a cluster of 6 Mg atoms on α-cristobalite SiO2(101) terminated by 2.4 OSi(CH3)3 and 2.4 OH groups per square nanometer (most stable cluster geometry obtained, surface reaction not included) was studied in rev-vdW-DF2 (remark: the same calculation in r2SCAN+rVV10 missed its lab check; an atom lies within the surface; may include a change of the surface itself; includes the cost of raising sunken adatoms to the surface; rests on an intact structure that is metastable against reacting with the surface), where its cluster binding energy per atom vs. separated adatoms on the surface (positive = bound) equals 0.24 eV and its energy required to detach a single atom from the cluster onto the bare surface as an isolated adatom equals 0.36 eV.
the Mo/o-ZrO2/Mo stack in short circuit ((001)-oriented Pca2_1 film, (110)-oriented metal) (8 cation planes thick, bcc Mo strained to fit the film, abrupt single-domain model, polarization counted from cubic fluorite, with 1/2 O removed and 1/2 N added for each outermost cation at its top interface, polarized away from the top interface) was studied in RPBE on r2SCAN+rVV10 geometries (remark: the same calculation in HSE06 missed its lab check), where its n-type SBH (polarization away from the interface) equals 1.12 eV, its electron Schottky barrier height with polarization pointing toward the interface equals 1.20 eV, its hole injection barrier at the electrode from which the polarization points away equals 2.82 eV and its hole Schottky barrier height with polarization pointing toward the interface equals 2.74 eV.
Within PBEsol on HSE06 geometries, the point defect As_{Ga} in monoclinic Ga2O3 (charge +1, spin 1/2, on the Ga site with 4 O at a mean 1.84 Å, about Cs symmetry, nucleus: Ga with 6 O at 1.91 to 2.10 Å, 3.52 Å from the atom with the most spin, mean of 2 alike) (remark: this charge is never the stable one) is found to have an e²qQ/h for ⁶⁹Ga of 12.0 MHz and a local spin population from Voronoi analysis of 0.005 electrons.
Within harmonic transition-state theory on RPBE//rev-vdW-DF2, CH3CO* → CH3C* + O* on the Al-terminated NiAl(100) surface is found to have a lg(k_fwd/s⁻¹) at 200 °C of 9.8, a lg(k_fwd/s⁻¹) at 300 °C of 10.4, a lg(k_fwd/s⁻¹) at 400 °C of 10.8 and a log₁₀(k_−1/s⁻¹), reverse step, per site with θ = 1 for each reacting adsorbate, T = 300 °C of 1.5.
Within r2SCAN+rVV10//rev-vdW-DF2, the reaction Si2Cl6* → 2 SiCl3* on Si-terminated CoSi2(111) precovered with 3.4 acac per nm² (1.49 nm² cell, acac: acetylacetonate) (remark: the same calculation in rev-vdW-DF2 missed its lab check on clean surfaces' barriers; the surface itself rearranges; the layer rearranges into a lower form than its reference; the layer has a lower arrangement that the search missed; counts from the reactant's rearranged layer; the top may be too high, as its layer is in a higher form than the reactant's; the barrier may be too low, as DFT didn't follow the whole path) is found to have a forward activation barrier from the adsorbed reactant of 2.64 eV.
B diffusion along the coherent interface of W(001) with TiN(001) (1:1 heterointerface supercell, azimuthal angle 0°, misfit strain of 5.9% and 5.9% accommodated in TiN) was studied in RPBE (remark: the same calculation in r2SCAN missed its lab check; an idealized interface), where its E_segr vs the solute in its ground-state site in bulk W (<0 = bound) equals -1.43 eV.
A free-standing 1.18 nm diameter [110] nanowire of OsSi (Pm-3m) (36 atoms per repeat, as Os18Si18, 300 K, current along the wire) was studied in PBEsol on rescaled r2SCAN geometries (remark: not checked against measurements; functionals differ widely on its moments; its moments gain little, and may vanish with more k-points), where its Sharvin conductance equals 9.88 G₀, its conductance per unit cross-section in the ballistic limit equals 0.697 ×10¹⁵ S/m², its ballistic conductance per area normalized to the bulk value equals 1.48 and its conductivity normalised by its bulk value at the same constant τ equals 0.427.
A C atom (in C6H18N3Zr; bonded to 3 H and N; one of 6 alike) of the adsorbed product of the step N-H* + Zr(NMe2)4 → N-Zr(NMe2)3* + HNMe2 on (0001) surface of β-Si3N4 with NH2 and NH coverages of 6.0 and 6.0 nm⁻² (adsorption density 0.67 nm⁻²) was studied in HSE06 ΔSCF on r2SCAN+rVV10 geometries (remark: not checked against measurements; the product may have lower forms), where its C 1s core-level binding-energy shift relative to C bonded to 3 H and N in gaseous Zr(NMe2)4, averaged over 8 such atoms equals -1.74 eV.
CH3OH adsorbed on Al-terminated Ni2Al3(10-11) was studied in RPBE//rev-vdW-DF2 (remark: the same calculation in rev-vdW-DF2 missed its lab check on binding energies), where its Gibbs free energy change on adsorption (harmonic) at 200 °C and 10 Pa equals 0.72 eV, its Gibbs free energy change on adsorption (harmonic) at 300 °C and 10 Pa equals 0.95 eV and its Gibbs free energy change on adsorption (harmonic) at 400 °C and 10 Pa equals 1.18 eV.
Within TASK on r2SCAN geometries, BP (F-43m) at a substitutional Si doping level of 6.7×10²⁰ cm⁻³ (B-site dopant fraction x = 1.56%) (without spin-orbit coupling, periodic arrangement of neutral dopant atoms, undoped bulk r2SCAN cell dimensions) (remark: not checked against measurements) is found to have an impurity scattering potential for electrons (rms matrix element times cell volume) at q = 0.69 Å⁻¹ and 0.04 eV from the conduction band edge of 15 eV Å³.
a single Fe adatom on Cu(110) was studied in transition-state theory on RPBE with r2SCAN+rVV10's prefactor (remark: the same calculation in r2SCAN+rVV10 missed its lab check on barriers; the adatom is metastable, as it's lower once it enters or rearranges the surface), where its adatom hop rate per path along the second-easiest diffusion direction at 25 °C equals 2.5e-10 s⁻¹, its adatom hop rate per path along the second-easiest diffusion direction at 100 °C equals 7.7e-06 s⁻¹, its adatom hop rate per path along the second-easiest diffusion direction at 250 °C equals 1.0 s⁻¹ and its adatom hop rate per path along the second-easiest diffusion direction at 400 °C equals 690 s⁻¹.
Within harmonic transition-state theory on RPBE//rev-vdW-DF2, the reaction N2H4* → NH2NH* + H* on Ru(10-15) precovered with 0.6 cymene per nm² (1.69 nm² cell, cymene: p-cymene) (remark: the search may have missed a lower arrangement of the layer; any barrier to entering the layer is left out) is found to have a common logarithm of the reaction probability per surface collision from the gas phase at 300 °C, layer blocking not included of -0.8.
An O atom (neighbours Ga at 1.89 Å (which has 5 O), Zn at 1.97 Å (4 O), In at 2.04 Å (5 O)) in reduced-density amorphous InGaZnO4 (ρ = 4.75 g cm⁻³) (undefected host, quenched structure no. 7, broadening width 1 eV, energies corrected to reproduce the experimental peak in ZnO) was studied in r2SCAN with half a core hole (remark: such values missed their lab check; a learned potential made the glass), where its O K-edge absorption threshold (taken at a cross-section of 0.25 Mb) equals 531.85 eV, its O K-edge XAS centroid (528–548 eV) equals 539.28 eV, its X-ray absorption peak energy Ep (O K edge, 1st of 3 peaks) equals 535.1 eV, its energy of the 2nd of 3 maxima in the oxygen K-edge X-ray absorption spectrum equals 539.5 eV and its energy of the 3rd of 3 peaks in the O K-edge XAS spectrum equals 544.5 eV.
Within LAK on r2SCAN geometries, a Zn atom (bonded to 4 O; 3.50 Å from the defect) at an O vacancy holding two H (charge +2; as one H on metal and a hydroxyl; the missing O was bonded to 4 Zn; nearest metals Zn at 1.9 Å, Zn at 2.0 Å, Zn at 2.4 Å, Zn at 2.7 Å and Zn at 3.5 Å) in amorphous gallium zinc oxide with an atomic Ga:Zn ratio of 1:5 (remark: such values missed their lab check; a learned potential made the glass; the sign means little, as η is near 1) is found to have a ⁶⁷Zn C_Q of -14.1 MHz.
GaN(0001) with 75% of the surface Ga atoms terminated by OH and 25% by H2O, after adsorption of 5.7 HCl/nm² (1.05 nm² supercell) was studied in r2SCAN+rVV10 (remark: a rebuilt layer, which a real surface needn't reach; the polar slab has an unscreened field; the starting surface has a lower form), where its mean Bader charge before the modification, lifted surface N bonded to 2 H of the added atoms equals -1.66 e, its mean net Bader charge after modification, lifted surface N atoms bonded to 2 added H atoms equals -1.20 e, its mean bond length before surface treatment for the retained back bonds to gallium of a lifted surface nitrogen atom binding 2 added H equals 1.945 Å and its mean d(N–Ga) of intact back bonds after modification (lifted surface N bearing 2 added H) equals 2.020 Å.
gaseous SiH2(OSiH3) (name: dihydrido(siloxo)silicon) was studied in binary-encounter-Bethe (BEB) theory on G0W0 levels//ωB97X-D3(BJ) (remark: not checked against measurements), where its σ_ion (total, electron impact, 70 eV) equals 9.83 Å², its σ_ion (total, electron impact, 100 eV) equals 9.37 Å², its σ_ion (total, electron impact, 200 eV) equals 7.21 Å², its σ_ion (total, electron impact, 500 eV) equals 4.13 Å² and its σ_ion (total, electron impact, 1000 eV) equals 2.48 Å².